Task: estimate the ωB97X-D3(BJ) result for the vapor-phase ligand metathesis of Ti(CH$_{3}$)Cl$_{3}$ with AlH(CH$_{3}$)$_{2}$ giving TiHCl$_{3}$ and Al(CH$_{3}$)$_{3}$.
Answer: singlet TS entropy with respect to the isolated reactants (step 1 of 2, 298 K, 1 bar) -184.8 J/(mol K) and zero-point vibrational energy (ZPVE) of the transition state relative to the separated reactants for singlet step 1 of 2 13.3 kJ/mol

Q: What does r2SCAN+rVV10 give for the band of the Ru-C stretch of CH bonded to two C and Ru (one mode per cell) at the reacting site before the step O-Ru(C5H5)* + H2O + H2O → O-Ru(OH)* + CpH + H2O (earlier: RuCp2 binds at O-H and loses Cp as CpH) on α-cristobalite SiO$_{2}$(101) surface with 4.9 single silanol groups per nm² (1.6 nm² supercell) (remark: such values missed their lab check in r2SCAN+rVV10; less sure, as it couples to atoms that were held)?
A: The harmonic vibrational frequency is 457 cm-1 and the harmonic wavenumber after deuteration (H → D) is 432 cm-1.

Q: What does B3LYP-D4/C-PCM give for the first intermediate in the aqueous cleavage of the Si-O bond of Si(OH)2F-OSiH3 (a cluster model of SiO2) by H3PO4 (1 further explicit water, etchant at 1 mol/L, associative path; at this point: adduct)?
A: The internuclear distance of the scissile Si–O bond to the leaving group is 1.646 Å.

Task: estimate the DFT-PBEsol result for Pd migration by the interstitial mechanism in zinc-blende InP (F-43m) (path: the lowest for long-range travel, charge 0).
Answer: migration barrier 0.59 eV

Q: What does r2SCAN ΔSCF on r2SCAN+rVV10 geometries give for a Cl atom (in Cl4W; bonded to W) of the adsorbed product of the step O-H* + WCl5 → O-WCl4* + HCl on hydroxylated monoclinic HfO$_{2}$(-111) surface (2.3 terminal OH/nm², 2.3 bridging OH/nm²) (surface coverage 0.76 nm⁻²) (remark: its lab check passed, but had no case like this; the product may have lower forms)?
A: The Cl 2p3/2 core ionization energy (relative to the vacuum level of the surface with no adsorbate, calibrated using one experimental peak) is 203.43 eV.

Task: estimate the r2SCAN+rVV10 result for a surface O atom (bonded to 2 Al, and to Ti of the adsorbate; level with the adsorbate-free surface's top heavy atom; one of 3 alike) beside the adsorbed product of the step O-H* + (O)2TiCl2* → (O)3TiCl* + HCl (earlier: TiCl4 binds at O-H and loses Cl as HCl, then the grafted group loses Cl as HCl to another O-H) on hydroxylated α-Al$_{2}$O$_{3}$ (0001) facet with bridge-bonded OH at a surface concentration of 15.3/nm² (surface coverage 0.73 nm⁻²) (remark: the product may have lower forms).
Answer: d$_{min}$(O–Al) 1.84 Å, longest O–Al bond length 1.97 Å and O–Ti bond length to the adsorbate 1.78 Å

Q: What does hybrid DFT (HSE06) give for In_P near the Al$_{2}$O$_{3}$/In-terminated InP(001) interface (1.1 Å into the InP from interface 2, the lower cation-terminated (001) face of InP against Al2O3, at a site bonded to 4 In) (remark: one site in one model; a metastable level; includes a wider rearrangement of the stack; this method missed its lab check)?
A: The position of the vertical +3 → +2 level above the top of the valence band of InP is 0.54 eV, the relaxation energy after the vertical transition from charge +3 to +2 is 0.45 eV, the position of the vertical +2 → +3 level above the top of the valence band of InP is -0.12 eV, the relaxation energy after the vertical transition from charge +2 to +3 is 0.22 eV and the mass-weighted distortion ΔQ (+3/+2) is 4.6 amu^½ Å.

Q: What does DFT-PBEsol give for diffusion of the interstitial C along the Σ5 (210)[001] symmetric tilt grain boundary in fluorite NiSi2 (remark: not checked against measurements)?
A: The migration barrier E$_{m}$, [001] direction is 2.00 eV, the migration barrier E$_{m}$, [1-20] direction is 2.00 eV, the lowest-direction migration energy relative to bulk is 1.51 eV and the migration barrier in the easiest direction minus the bulk's, plus the segregation energy is -1.08 eV.

Task: estimate the HSE06 ΔSCF result for an O atom (bonded to 3 Al at 1.76 to 1.84 Å; 4.5 Å from the defect's centre; 2.4 Å into the amorphous Al2O3 from the interface) at an O vacancy (charge +2; 4.3 Å into the amorphous Al2O3 from the interface) in a stack of Al$_{2}$O$_{3}$/Si(001) stack (remark: atoms' shifts narrowly missed their lab check; one small model of the interface; includes a wider rearrangement of the stack; an unsure alignment).
Answer: ΔBE(O 1s) vs. the interior mean of defect-free amorphous Al$_{2}$O$_{3}$ 0.59 eV

Q: What does transition-state theory on r2SCAN+rVV10 give for the reaction Se-Se + HCl → Se-Cl + H-Se of one molecule with one Se-Se bond in non-crystalline As$_{2}$Se$_{3}$ (chosen typical bond 2.35 Å, attacked Se 1×Se + 1×As, leaving Se 1×Se + 1×As at 103° to the bond) (remark: not checked against measurements; a learned potential made the glass; other bonds change too; rough, as the saddle's unstable mode wasn't resolved; no tunnelling or back reaction)?
A: The log10(A/s⁻¹) at 25 °C (ZPE term included in A) is 12.7, the lg k at 400 °C (rate constant k in s⁻¹, reactant molecule already beside the bond) is 1.1, the reaction rate per bond at 400 °C in equilibrium with a gas reservoir at 1 bar (log10 of the value in s⁻¹) is -4.9, the log10(A/s⁻¹) at 400 °C (ZPE term included in A) is 12.8, the lg k at 900 °C (rate constant k in s⁻¹, reactant molecule already beside the bond) is 6.2 and the reaction rate per bond at 900 °C in equilibrium with a gas reservoir at 1 bar (log10 of the value in s⁻¹) is -0.2.

Q: What does ωB97X-D3(BJ) give for the entrance-channel complex of the gas-phase SiBr$_{2}$(OH)$_{2}$ + H$_{2}$O → SiBr(OH)$_{3}$ + HBr protolysis (2S+1 = 1)?
A: The entropy difference ΔS vs. free reactants (298 K, 1 bar) is -130.3 J/(mol K) and the Hirshfeld charge of the first reactant fragment is -0.09 e.

Task: estimate the ωB97X-D3(BJ) result for the vapor-phase ligand metathesis of NbH$_{3}$Cl$_{2}$ with AlH$_{3}$ giving NbH$_{4}$Cl and AlH$_{2}$Cl.
Answer: molar reaction entropy Δ$_{r}$S at T = 298 K and p = 1 bar 22.1 J/(mol K) and vibrational zero-point term in Δ$_{r}$H 0.0 kJ/mol

Task: estimate the rev-vdW-DF2//r2SCAN+rVV10 result for the reaction O(surface) + Br2(g) → 2 Br(surface) + 1/2 O2(g) on initially bare anatase TiO2(001), after replacing 7.0 O per nm² by 2 Br each (1.28 nm² cell) (remark: not checked against measurements; a rebuilt layer, which a real surface needn't reach; the starting surface has a lower form).
Answer: avg. reaction energy, zero to current coverage 0.71 eV

Q: What does DFT (r2SCAN) give for an In atom (bonded to 5 O; 3.88 Å from the defect) at an O vacancy (charge +2; the missing O was bonded to 2 In and 2 Zn; nearest metals In at 2.4 Å, In at 2.7 Å, Zn at 2.7 Å, Zn at 2.7 Å and Zn at 2.7 Å) in amorphous In-Zn oxide (In:Zn = 1:1) (remark: not checked against measurements; a learned potential made the glass; without the cell's charged background, about 0.2 eV higher per unit of positive charge; with the core hole its sign may differ)?
A: The initial-state In 1s core-level shift (CLS) from the mean In binding energy in the defect-free film is 0.21 eV and the initial-state ΔBE(In 1s) vs. the same atom without the defect is 0.00 eV.

Task: estimate the hybrid DFT (HSE06) result for Be on Ga's site in beta-Ga2O3 (C2/m) (charge +1, spin 1, on the Ga site with 4 O at a mean 1.84 Å, about C1 symmetry, nucleus: Ga with 4 O at 1.83 to 1.87 Å, 5.13 Å from the atom with the most spin) (remark: a lower, rearranged state exists; the isotropic part lacks core polarization).
Answer: ⁶⁹Ga principal hyperfine coupling constant (smallest in magnitude) -12.0 MHz, intermediate-magnitude principal value of the ⁶⁹Ga hyperfine tensor -12.8 MHz and principal value of A(⁶⁹Ga) with the greatest magnitude -13.0 MHz

Task: estimate the rev-vdW-DF2 result for the reaction CH3CH2OH* → CH2CH2OH* + H* on Rh(111) precovered with 9.9 F per nm² (1.01 nm² cell) (remark: this method missed its lab check on clean surfaces' barriers; any barrier to entering the layer is left out).
Answer: E$_{a}$,app (from the gas-phase reactant) -0.83 eV